Computed values

## tetragonal CsZnAs (cesium zinc arsenide) (#129)
DFT-PBEsol results
volume: 27 Å³ per atom

## ZrAl3-type Pd3In (#139), biaxial ε_∥ = -1%, (100) plane
DFT-PBEsol results
volume: 16 Å³ per atom